Computed values

hydroxylated α-cristobalite SiO2(101) surface with a single-silanol density of 4.9 OH/nm², etch step (*O)SiF3 + H2O(g) → *OH + SiF3(OH)(g) (H2O breaking the last Si-O back bond; once the site has reacted with 2 HF), lateral cell area of 1.63 nm² / transition-state theory on rev-vdW-DF2//r2SCAN+rVV10 (remark: r2SCAN+rVV10 missed its lab check on barriers) / log10 of the rate of crossing the barrier in s⁻¹ (from the gas at 1 Torr, per free site, 25 °C): -9.2 / log10 of the rate of crossing the barrier in s⁻¹ (from the gas at 1 Torr, per free site, 250 °C): -4.6 / log10 of the rate of crossing the barrier in s⁻¹ (from the gas at 1 Torr, per free site, 600 °C): -2.0 / log10 of the rate constant of crossing the barrier in s⁻¹ (from the adsorbed state, 25 °C): -7.8 / log10 of the rate constant of crossing the barrier in s⁻¹ (from the adsorbed state, 250 °C): 0.9 / log10 of the rate constant of crossing the barrier in s⁻¹ (from the adsorbed state, 600 °C): 5.6
Si(100)-(2×1), with one F on each dimer atom, etch step (*Si)2SiF2 + H2O(g) → (*Si)SiF2(OH) + *SiH (H2O breaking the Si-Si back bond; once the site has reacted with 1 F2), 1.18 nm² cell / transition-state theory on HSE06-D3(BJ)//r2SCAN+rVV10 (remark: r2SCAN+rVV10 missed its lab check on barriers) / log10 of the rate of crossing the barrier in s⁻¹ (from the gas at 1 Torr, per free site, 25 °C): -8.7 / log10 of the rate of crossing the barrier in s⁻¹ (from the gas at 1 Torr, per free site, 250 °C): -4.3 / log10 of the rate of crossing the barrier in s⁻¹ (from the gas at 1 Torr, per free site, 600 °C): -1.8 / log10 of the rate constant of crossing the barrier in s⁻¹ (from the adsorbed state, 25 °C): -5.2 / log10 of the rate constant of crossing the barrier in s⁻¹ (from the adsorbed state, 250 °C): 1.9 / log10 of the rate constant of crossing the barrier in s⁻¹ (from the adsorbed state, 600 °C): 5.7
otherwise H-terminated Si(001)-(2×1), reaction Ge2H6(g) → GeH3* + GeH3* (dissociative adsorption; GeH3 goes to the Ge atom and GeH3 to the Si atom) at neighbouring atoms of two dimers in one row (bare Si and bare Ge), 2.36 nm² slab cell / transition-state theory on rev-vdW-DF2//r2SCAN+rVV10 (remark: r2SCAN+rVV10 missed its lab check on barriers) / log10 of the rate of crossing the barrier in s⁻¹ (from the gas at 1 Torr, per free site, 400 °C): 2.0 / log10 of the rate of crossing the barrier in s⁻¹ (from the gas at 1 Torr, per free site, 600 °C): 1.9 / log10 of the rate of crossing the barrier in s⁻¹ (from the gas at 1 Torr, per free site, 800 °C): 1.9 / log10 of the rate of crossing the barrier in s⁻¹ (from the gas at 1 Torr, per free site, 1000 °C): 1.9 / log10 of the rate constant of crossing the barrier in s⁻¹ (from the adsorbed state, 400 °C): 8.0 / log10 of the rate constant of crossing the barrier in s⁻¹ (from the adsorbed state, 600 °C): 9.0